compound & space group & case & theory & remark & result \\
\hline
Σ3 (110)//(114) asymmetric [1-10] tilt grain boundary in cubic diamond C & - & - & r2SCAN & not checked against measurements; may depend on the cell's size & grain-boundary energy, γ$_{GB}$ 2.578 J m⁻²; volume expansion per unit grain boundary area 0.18 Å \\
a-InGaZnO$_{4}$ (6.9 OH/nm²) & - & surface O atom (bonded to H and 2 Zn, and to Mg of the adsorbate; 0.3 Å below the adsorbate-free surface's top heavy atom; one of 2 alike) beside intact adsorbed MgCp2, adsorbed at an areal density of 0.86/nm² & HSE06 ΔSCF on r2SCAN+rVV10 geometries & its lab check passed, but had no case like this; one small patch, and a learned potential made the glass; the surface is metastable, as it has a lower form; partly dissociated, with a bond stretched by over 18%; a bond of the surface opens & O 1s binding energy (referenced to the vacuum level of the adsorbate-free surface, calibrated to one measured line) 536.37 eV; O 1s CLS relative to the substrate component 1.84 eV \\
H at the Σ5 symmetric tilt grain boundary on the (210) plane with [001] tilt axis in fcc Ir & - & one segregated atom for every 0.83 nm² of boundary & PBEsol & the same calculation in r2SCAN missed its lab check & segregation energy at the most stable site, relative to an interstitial site in bulk Ir (negative = favorable segregation) -0.88 eV \\
reaction RuO2* → RuO* + O* on Al-terminated RuAl(100) precovered with 20.5 O per nm² & - & slab area 1.07 × 10⁻¹⁴ cm² per cell & r2SCAN+rVV10//rev-vdW-DF2 & the same calculation in rev-vdW-DF2 missed its lab check on clean surfaces' barriers; the surface itself rearranges; the layer rearranges into a higher form than its reference, and a lower one may exist; an adsorbed state may be short-lived; the layer has a lower arrangement that the search missed; may include a further rebuilding of the surface; no saddle, and the path may rise further & maximum energy along the proposed reaction path, relative to the adsorbed reactant 2.15 eV; proposed-path E$_{max}$ relative to infinitely separated product adsorbates 6.99 eV \\
zinc-blende AlP & F-43m & Ti on Al's site, with the pure elements as reservoirs & rev-vdW-DF2 with HSE06 band edges & not checked against measurements & formation energy (E$_{F}$ = E$_{g}$/2) 0.89 eV; stable charge state q at midgap E$_{F}$ 1 e \\
process MoO(NH$_{2}$)Cl$_{2}$(a) → MoO(HCl)(NH)Cl(a) on a β-Mo$_{2}$N(001) slab terminated by Mo/N & - & - & rev-vdW-DF2 & this method puts whole depositions too far uphill & energy change of the surface reaction, each species adsorbed on its own 2.47 eV \\
Si3Ge (P-4m2) with N on 12.5% of the Ge sites (1.5×10²¹ cm⁻³) & - & ordered alloy, periodic array of neutral dopants, at the undoped r2SCAN lattice, site symmetry m, no spin-orbit coupling & LAK on r2SCAN geometries & not checked against measurements; another form is close in energy, and other methods may prefer it & N character at the bottom of the conduction band 6.3 %; E$_{c}$(minority spin) − E$_{c}$(majority spin) -0.388 eV \\
Cu & Fm-3m & Zr-O pair (Zr on Cu's site and interstitial O), 108-site supercell, 4.14 Å apart, sharing 1 host neighbour, O beside 6 Cu & r2SCAN & - & closest O-Cu contact 1.93 Å \\
BCl$_{3}$ on a (2×1)-O overlayer at threefold hollows on Mo(110), θ_O = 1/2 ML & - & adsorbed without dissociation, 0.89/nm² & vdW-DF2 & not checked against measurements; at best metastable, as a reacted form is lower in r2SCAN+rVV10 & adsorption energy E$_{ads}$ (negative = exothermic) -0.42 eV \\
Rh(acac)(CO) adsorbed on Rh(111) & - & acac: acetylacetonate & rev-vdW-DF2 & - & net adsorbate charge (Bader partitioning of the electron density) -0.28 e; work function change upon adsorption at one adsorbate per 1.57 nm² -0.50 eV; highest harmonic wavenumber of the adsorbate 3044 1/cm \\
clean W(110) & - & reaction C5H13O2Si* + H2 → C5H14O2Si + H* at a full inhibitor layer of trimethoxy(propyl)silane (bound by Si(nPr)(OMe)3 → SiC5H13O2* + CH2O* + ½ H2; 2.0 per nm²), lateral cell area 1.48 nm², under 10 Pa of gas & transition-state theory on optB88-vdW//r2SCAN+rVV10 & r2SCAN+rVV10 missed its lab check on layers' densities and losses; the reference surface relaxed to a lower form & −k$_{B}$ d ln k$_{des}$/d(1/T) of the gaseous product at 250 °C 1.30 eV; log10 of the desorption rate constant of the gaseous product in s⁻¹ at 250 °C 9.0 \\
Cu2O(100) with 5.6 bridging OH per nm² (a model of copper's native oxide) & - & reaction O-H* + HfCl4 → O-HfCl3* + HCl at a full inhibitor layer of bis(dimethylamino)dimethylsilane (bound by SiMe2(NMe2)2 + H* → SiC4H12N* + C2H7N; 1.4 per nm²), 1.43 nm² cell, gas at 10 Pa & transition-state theory on r2SCAN+rVV10 & not checked against measurements; with estimated vibrations & log10 of the net rate per site in s⁻¹ at 150 °C, ignoring competing reactions -0.6; log10 of the net rate per site in s⁻¹ at 250 °C, ignoring competing reactions 2.0; log10 of the net rate per site in s⁻¹ at 350 °C, ignoring competing reactions 3.6 \\
H/Ru(0001) (1 ML, fcc hollow) & - & surface Ru atom (bonded to H and 12 Ru; 2.1 Å below the adsorbate-free surface's top heavy atom; one of 3 alike) beside adsorbed atomic S, adsorbed at an areal density of 0.99/nm² & r2SCAN ΔSCF on r2SCAN+rVV10 geometries & - & binding energy E$_{b}$ of the ruthenium 3d5/2 level with respect to the Fermi energy after calibration to one experimental line 280.06 eV; Ru 3d5/2 CLS relative to the substrate component 0.06 eV; initial-state term of ΔE$_{B}$(Ru 3d5/2) relative to the substrate line 0.08 eV; final-state (screening) contribution to the Ru 3d5/2 binding energy shift from the substrate line -0.02 eV \\
Ta$_{2}$C & P-3m1, no. 164 & silicon substitutional on carbon ($\mathrm{Si_{C}}$), element-rich limits at μ$_{i}$ = μ$_{i}$(pure element) or where a vacancy formation energy reaches zero, other compounds neglected & r2SCAN & not checked against measurements & heat of solution of bulk silicon at the Ta-rich limit 2.02 eV; heat of solution of bulk silicon at the C-rich limit 4.22 eV \\
O vacancy near the interface of Hf$_{0.5}$Zr$_{0.5}$O$_{2}$/SiO$_{2}$ on the (001) surface of Si & - & 0.4 Å into the amorphous SiO2 from interface 3, the second interface of SiO2 with Hf0.5Zr0.5O2, at a site bonded to 1 Hf + 1 Si + 1 Zr & r2SCAN & one site in one model; one charge is only metastable; not converged with the cell's size; the same calculation in HSE06 missed its lab check & E(+2/0) − E$_{V}$, with E$_{V}$ of Si -0.46 eV; E(+1/0) − E$_{V}$, with E$_{V}$ of Si -1.41 eV \\
dissociation of an isolated SiF$_{2}$ molecule into SiF and F⁻ upon capture of a free electron & - & - & B2GP-PLYP-D3(BJ)//ωB97X-D3(BJ) & not checked against measurements & reaction threshold energy from thermochemistry at 0 K 3.19 eV \\
bixbyite In$_{2}$O$_{3}$ & Ia-3, no. 206 & palladium interstitial defect ($\mathrm{Pd_{i}}$), using elemental reference phases for the atomic chemical potentials & r2SCAN with HSE06 band edges & a lower state may be missing; not checked against measurements & formation energy (E$_{F}$ = E$_{g}$/2) 1.94 eV; stable charge state q at midgap E$_{F}$ 2 e \\
one Nb atom on free-standing monolayer h-BN with a single B vacancy & - & where it lands & r2SCAN+rVV10 & this method missed its lab check & distance of the atom from the monolayer mid-plane 1.37 Å \\
free-standing ZrO$_{2}$ slab (parent phase: monoclinic P21/c, orientation: (001), cation layers: 6) & - & ε$_{∥}$ = -1.5% (biaxial), no surface passivation & HSE06 on r2SCAN+rVV10 geometries & not checked against measurements & specific surface energy (mean of both faces, relative to the equally strained crystal) 1.42 J m⁻²; energy relative to the unstrained bulk monoclinic (P21/c) phase 398.8 meV per cation; energy of the equally strained parent crystal relative to the unstrained bulk monoclinic (P21/c) phase 14.9 meV per cation; absolute difference in E$_{vac}$ between the top and bottom surfaces 0.00 eV \\
2H-WSe$_{2}$ & - & chlorine substitutional on selenium ($\mathrm{Cl_{Se}}$) & DD-RSH-CAM & not converged with the cell's size; this method missed its lab check on levels & 0–0 transition energy for hole capture starting from charge state 0 1.22 eV; relaxation energy E$_{rel}$ (hole capture, initial charge 0) 0.20 eV; average phonon energy ⟨ħω⟩ for hole trapping at a defect of charge 0 20 meV; Huang–Rhys factor S (lower bound, hole capture, q = 0) 9.7; classical hole capture barrier (q = 0) 1.32 eV; peak emission energy E$_{em}$ for hole capture at charge 0 (if radiative) 1.02 eV \\
pristine NiSi(010) in the Pnma setting with b as the smallest lattice parameter & - & Cl atom (bonded to Sn, and to Si of the surface; one of 2 alike) of intact adsorbed SnCl4, adsorbed at an areal density of 0.89/nm² & RPBE ΔSCF on r2SCAN+rVV10 geometries & not checked against measurements; the thin slab distorts; the surface is metastable, as it has a lower form; partly dissociated, with a bond stretched by over 18%; at best metastable, as a reacted form is lower & Cl 2p3/2 CLS vs. Sn-bonded Cl in gas-phase SnCl$_{4}$ (WF of the adsorbate-free surface added) -2.62 eV \\
product complex (PC) for the silylation ZrF$_{4}$(g) + Si$_{2}$H$_{6}$(g) → Zr(SiH$_{3}$)F$_{3}$(g) + SiH$_{3}$F(g) & - & 2S+1 = 1 & ωB97X-D3(BJ) & - & S − ΣS(free reactants) at 298 K, 1 bar -119.6 J/(mol K); Hirshfeld charge of the first reactant fragment -0.14 e \\
the gas-phase dissociation IrCp(SMe2) → Ir(SMe2) + Cp & - & - & ωB97M-V//ωB97X-D3(BJ) & not checked against measurements; a ground state's spin is unsure & 0 K bond dissociation energy 3.41 eV \\
anatase TiO2 & I41/amd & Fe on Ti's site, charge -2, spin 2, about D2d symmetry, nucleus: O with 2 Ti at 1.83 to 1.91 Å and 1 Fe at 2.04 Å, 2.04 Å from the atom with the most spin, mean of 4 alike & r2SCAN on HSE06 geometries & in a test radical the isotropic part was over 25% off the all-electron value & isotropic hyperfine parameter a for ¹⁷O -15.1 MHz; uniaxial hyperfine constant b of the oxygen-17 nucleus (A∥ = a + 2b) -1.74 MHz \\